CuRuBr6 (C2/m, #12) was studied in rVV10 (remark: doubtful), where its average volume per atom equals 27.0 Å3/atom. Co2Pd3Ni (P3m1, #156) was studied in PET-OMat-S (machine-learned potential), where its average volume per atom equals 13.3 Å3/atom. AuAl (Pnma, #62) was studied in SevenNet-0 (machine-learned potential) (remark: doubtful: it relaxed to a cell whose proportions differ from the given one's by over 8%), where its average volume per atom equals 17.7 Å3/atom. Within PBEsol, SrCaCu2O4 (I4/mmm, #139) is found to have an average volume per atom of 12.3 Å3/atom. Within PBEsol, InGa3N3As (Cm, #8) is found to have an average volume per atom of 14.9 Å3/atom. LaCu2P2 (I4/mmm, #139) was studied in r2SCAN+SOC, where its average volume per atom equals 17.1 Å3/atom. Within BLYP, Zr6RuIn2 (P-62m, #189) is found to have an average volume per atom of 23.0 Å3/atom. Within r2SCAN, InAlTe3 (P21/c, #14) is found to have an average volume per atom of 35.0 Å3/atom. Pt4Si (P4/nmm, #129) was studied in PBEsol, where its average volume per atom equals 15.2 Å3/atom. Within CHGNet 0.3.0 (machine-learned potential), copper sesquioxide (Cu2O3) (Fdd2, #43) is found to have an average volume per atom of 10.4 Å3/atom. Sc10FeRu (P-1, #2) was studied in BEEF-vdW, where its average volume per atom equals 21.7 Å3/atom. Within SevenNet-0 (machine-learned potential), LuScCu2O2S2 (P4mm, #99) is found to have an average volume per atom of 14.2 Å3/atom.